First-principles data

According to GGA-PBE, ordered SrS0.25Se0.75 (R-3m, #166) (uniaxial [11-20] strain of +1%, laterally clamped) has a mean distance to the nearest neighbour of 3.111 Å, a shortest distance from Sr to its first shell of neighbours of 3.067 Å and a longest distance from Sr to its first shell of neighbours of 3.153 Å.
At the GGA-PBE level, Ta5WN6 (C2/m, #12) (at the lattice parameters of WMo5N6) shows a mean distance to the nearest neighbour of 2.177 Å and a mean distance from the Ta site to its 6 nearest neighbours of 2.184 Å.
At the GGA-PBE level, Fe3AsO7 (R3m, #160) (at the lattice parameters of Fe3PO7) shows a mean distance to the nearest neighbour of 1.811 Å and a mean distance from the As site to its 4 nearest neighbours of 1.706 Å.
According to GGA-PBEsol, Fe3InO6 (R3, #146) (ε_biax = +3% in the (0001) plane, all other strains zero) has a mean distance to the nearest neighbour of 1.987 Å, a shortest distance from Fe to its first shell of neighbours of 1.965 Å and a longest distance from Fe to its first shell of neighbours of 2.197 Å.
According to GGA-PBEsol, α-Sn2P2O7 (P2_1/c, #14) (ε_biax = +3% in the (001) plane, all other strains zero) has a mean distance to the nearest neighbour of 1.648 Å, a shortest distance from Sn to its first shell of neighbours of 2.149 Å and a longest distance from Sn to its first shell of neighbours of 2.237 Å.
According to GGA-PBEsol, ordered Ta0.125Nb0.875C (P2/m, #10) (ε_biax = +2% in the (001) plane, all other strains zero) has a mean distance to the nearest neighbour of 2.249 Å, a shortest distance from Nb to its first shell of neighbours of 2.251 Å and a longest distance from Nb to its first shell of neighbours of 2.263 Å.
At the GGA-PBE level, Ti3N2O3 (Cmc21) (+2.4% biaxial strain in the (001) plane, other dimensions held) shows a mean distance to the nearest neighbour of 1.944 Å, a shortest distance from O to its first shell of neighbours of 1.951 Å and a longest distance from O to its first shell of neighbours of 2.227 Å.
According to GGA-PBE, ordered In0.5Al0.5P0.5Sb0.5 (P3m1, #156) (at the lattice parameters of GaAlPSb) has a mean distance to the nearest neighbour of 2.486 Å and a mean distance from the In site to its 4 nearest neighbours of 2.632 Å.